DFT-HSE06 run on ordered Cd0.25Zn0.75O (space group No. 156) finished: phonon thermal conductivity in the direction of highest conductivity at 300 K from HSE06 Boltzmann transport calculations = 19.50 W/m-K
DFT-r2SCAN run on Al3Zr2 (space group No. 43), (311)-oriented surface finished: E_surf = 1.98 J/m2
DFT-r2SCAN run on ScPrGe (space group No. 139) finished: intermediate principal plasma energy normalized to the largest = 1, solar absorption efficiency of a flat surface = 54 %, daylight transmittance at a film thickness of 10 nm = 29 %, LSPR quality factor −ε′/ε″ (λ = 633 nm) = 0.00, R at 633 nm = 50 %, difference in %R between polarizations (λ = 633 nm) = 9 points
r2SCAN+D4 run on wülfingite (ZnO2H2) finished: formation energy from the elements = -1.30 eV atom⁻¹; vs lab value: formation enthalpy = -644 kJ/mol, or -1.33 eV/atom (orthorhombic)
r2SCAN+U run on Li2Mn3B3O9 (space group No. 2) finished: modulus of rigidity = 34 GPa, elastic modulus (E) = 89 GPa
DFT-r2SCAN run on Mg3Ba2Si4 (space group No. 12), (20-1)-oriented surface finished: work function Φ = 2.84 eV
DFT-r2SCAN run on Sn3CdCa3 (space group No. 12) finished: net magnetic moment μ = 0.00 μB/atom
HSEsol, of the electrons alone, at long wavelengths run on ordered Mg0.5Hg0.5Te (space group No. 160) finished: refractive index anisotropy (Δn) = 0.154, refractive index n = 2.788